Computed values

Q: What does r2SCAN on r2SCAN+rVV10 geometries give for a C atom (in C7H6O; bonded to H and 2 C; one of 5 alike) of reacted benzaldehyde (turned into C8H9O (with CH3 from the slab, on Si)) on a-SiO2 with 2.1 OSiMe3/nm² and 2.1 OH/nm² (adsorbate coverage of 0.69 per nm²) (remark: one small patch, and a learned potential made the glass; the surface is metastable, as it has a lower form; other products may be lower)?
A: The Bader atomic charge q(C) in the electronic ground state is 0.04 e, the Bader charge of C with the core hole (hole charge included) is -1.25 e, the adsorbate Bader electron gain in the core-hole state (overstates charge transfer) is 0.14 and the range of initial-state C 1s core-level shifts among like atoms (max − min) is 0.17 eV.